Simulation summary

| Compound | Symmetry | System | Theory | Mean atomic volume [Å^3/atom] |
|---|---|---|---|---|
| rhombohedral RbCsBr2 | #166 | - | r2SCAN+SOC | 45 |
| tetragonal SnCd4Se5 | #82 | - | PET-OMAD-S (machine-learned potential) | 30 |
| Ag2SrO2 | C2/c | - | AM05 | 17 |
| monoclinic Pb3CdSe4 | #12 | -1.5% biaxial strain in the (010) plane | DFT (PBEsol) | 26 |
| trigonal Ga3N2As | #156 | -1% biaxial strain in the (10-10) plane | hybrid DFT (HSE06) | 14 |
| monoclinic Al8P5Sb3 | #6 | +1.5% biaxial strain in the (010) plane | DFT (PBEsol) | 24 |
| rhombohedral SiCl3 | #148 | at 6 GPa | rVV10 | 22 |
| orthorhombic W3Zn2CdGe6 | #69 | - | DFT (r2SCAN) | 16 |